Calculated properties

formula, space group, theory, formation energy [eV per atom]
Hf2ZrNi4Ge2Si2, Imm2, GAM, -0.87